{"formula": "orthorhombic GdNiAl2", "sg": "No. 63", "xc": "DFT (r2SCAN)", "elongation ratio of the Wulff shape": 1.01, "particle flatness (Wulff model)": 1.17, "fractional area of the dominant set of symmetry-equivalent faces on the Wulff polyhedron [%]": 23, "average surface energy of the equilibrium crystal shape [J/m^2]": 1.517, "formation energy E_f of 5 nm NPs [eV atom⁻¹]": -0.421, "equilibrium crystal shape (ECS) sphericity Ψ": 0.96}
{"formula": "tetragonal Ti4VSiSb2", "sg": "No. 140", "xc": "r2SCAN+rVV10", "elongation ratio of the Wulff shape": 1, "particle flatness (Wulff model)": 1, "fractional area of the dominant set of symmetry-equivalent faces on the Wulff polyhedron [%]": 29, "average surface energy of the equilibrium crystal shape [J/m^2]": 1.849, "formation energy E_f of 5 nm NPs [eV atom⁻¹]": -0.438, "equilibrium crystal shape (ECS) sphericity Ψ": 0.97}